Mg$_{5}$RhAg [P4/mmm, No. 123] was studied in PET-OMAD-S (machine-learned potential), where its E$_{form}$ equals -0.2 eV atom⁻¹.